Computed values

Crystal	System	Theory	Remark	Result
C impurity at the Sigma 11 (113) symmetric tilt boundary about [1-10] in fcc Cu	one impurity atom per 0.85 nm²	RPBE	only its sign in r2SCAN was checked against measurements	effect of solute on work of separation, per solute atom, Rice-Wang (positive = cohesion-enhancing, negative = embrittling), ground-state solute site on either fracture surface -0.08 eV
Ta at the bcc Mo Σ19 (116)[1-10] symmetric tilt boundary	one impurity atom per 0.61 nm²	GGA-PBEsol	only its sign in r2SCAN was checked against measurements	effect of solute on work of separation, per solute atom, Rice-Wang (positive = cohesion-enhancing, negative = embrittling), ground-state solute site on either fracture surface 0.34 eV
Ta at the (11-22)[1-100] symmetric tilt grain boundary in hcp Ru	one solute atom per 0.95 nm²	RPBE	only its sign in r2SCAN was checked against measurements	change in ideal work of separation per segregant atom, Rice-Wang thermodynamic model, segregant remaining at its as-fractured site (negative if embrittling) 0.27 eV
Co_Al at the Σ3 (111)[1-10] STGB in CsCl-type NiAl	one impurity atom per 0.57 nm²	RPBE	not checked against measurements	effect of solute on work of separation, per solute atom, Rice-Wang (positive = cohesion-enhancing, negative = embrittling), ground-state solute site on either fracture surface -0.21 eV
Ni solute atom at the [001] symmetric tilt Σ5 (210) grain boundary in face-centred cubic Ag	one impurity atom per 0.75 nm²	GGA-PBEsol	only its sign in r2SCAN was checked against measurements	effect of solute on work of separation, per solute atom, Rice-Wang (positive = cohesion-enhancing, negative = embrittling), ground-state solute site on either fracture surface 0.22 eV
interstitial F at the coincidence interface of Si-terminated CoSi2(111) with N-terminated wurtzite AlN(000-1)	1.10 nm² of interface per solute atom, surface cell ratio 9:13, relative rotation 13.9°, residual AlN strain 0.7% / 0.7%	GGA-PBEsol	the same calculation in r2SCAN missed its lab check; an idealized interface, with no sites tried inside the AlN; a lower, rearranged form isn't counted; a lower, rearranged form on a fracture surface isn't counted; the conductor would break within itself first; includes a transfer of charge that parted faces wouldn't have	Rice-Wang strengthening energy per solute atom (positive = strengthening, negative = embrittling), solute remaining on the AlN surface -0.02 eV
Mo solute atom at the [001] symmetric tilt Σ5 (310) grain boundary in face-centred cubic Ir	one impurity atom per 0.94 nm²	r²SCAN	only its sign was checked against measurements	effect of solute on work of separation, per solute atom, Rice-Wang (positive = cohesion-enhancing, negative = embrittling), ground-state solute site on either fracture surface 0.02 eV; segregation-induced change in ideal work of fracture per unit area, solute at its most stable site on either fracture surface 0.00 J/m^2
sulfur at the Σ7 (321)[-111] symmetric tilt grain boundary in fcc rhodium	one impurity atom per 0.81 nm²	r²SCAN	only its sign was checked against measurements; a lower, rearranged form isn't counted; the host has moments that may be an artifact	effect of solute on work of separation, per solute atom, Rice-Wang (positive = cohesion-enhancing, negative = embrittling), ground-state solute site on either fracture surface -1.97 eV; segregation-induced change in ideal work of fracture per unit area, solute at its most stable site on either fracture surface -0.39 J/m^2
As substituting for Si at the Σ5 (310)[001] symmetric tilt grain boundary in fluorite NiSi2	one impurity atom per 0.92 nm²	r²SCAN	not checked against measurements; the fracture surfaces are metastable; the cut leaves faces that lie above the crystal's plain ones	change in ideal work of separation per segregant atom, Rice-Wang thermodynamic model, segregant remaining at its as-fractured site (negative if embrittling) -0.47 eV; work of separation with solute minus that without, per area (solute not moved to another surface site after cleavage) -0.08 J/m^2; segregation energy at the free surface without solute redistribution after cleavage, zero at a substitutional site in bulk NiSi2 (negative = segregates) -1.12 eV
F at the Cu(111)/Ru(0001) coincidence interface	0.72 nm² of interface per solute atom, supercell with 13:12 surface cells, rotation angle 16.1°, in-plane strains in Ru of -2.7% and -2.7%	GGA-PBEsol	the same calculation in r2SCAN missed its lab check; an idealized interface, with no sites tried inside the Ru; the conductor would break within itself first	Rice-Wang change in work of separation per solute atom, solute on the Cu fracture surface (negative if embrittling) -1.96 eV
C at the Rh(111)/Ti(0001) coincidence interface	1.00 nm² of interface per solute atom, supercell with 16:13 surface cells, rotation angle 13.9°, in-plane strains in Ti of 1.6% and 1.6%	RPBE	the same calculation in r2SCAN missed its lab check; an idealized interface, with no sites tried inside the Ti; a lower structure may exist; the conductor would break within itself first	Rice-Wang change in work of separation per solute atom, solute on the Rh fracture surface (negative if embrittling) -0.15 eV
interfacial S in the Rh(111)/N-TaN(0001) coincidence interface (N-terminated TaN, WC structure type)	1.00 nm² of interface per solute atom, surface cell ratio 16:13, relative rotation 13.9°, residual TaN strain 1.5% / 1.5%	RPBE	the same calculation in r2SCAN missed its lab check; an idealized interface, with no sites tried inside the TaN; the fracture surfaces are metastable	Rice-Wang change in work of separation per solute atom, solute on the Rh fracture surface (negative if embrittling) -1.97 eV
Cl on the Al sublattice at the metastable structure of the Σ5 (310)[001] symmetric tilt boundary in θ-CuAl2	one impurity atom per 0.91 nm²	r²SCAN	not checked against measurements; a lower structure may exist	change in ideal work of separation per segregant atom, Rice-Wang thermodynamic model, segregant remaining at its as-fractured site (negative if embrittling) -1.14 eV; work of separation with solute minus that without, per area (solute not moved to another surface site after cleavage) -0.20 J/m^2; segregation energy at the free surface without solute redistribution after cleavage, zero at a substitutional site in bulk CuAl2 (negative = segregates) -3.02 eV
nitrogen at the coincidence-lattice interface between Mo(110) and bcc Ta(110)	0.63 nm² of interface per solute atom, supercell with 9:8 surface cells, rotation angle 19.5°, in-plane strains in Ta of 1.1% and 1.1%	RPBE	the same calculation in r2SCAN missed its lab check; an idealized interface, with no sites tried inside the Ta; an atom of the conductor has entered the other material	Rice-Wang change in work of separation per solute atom, solute on the Ta fracture surface (negative if embrittling) -1.70 eV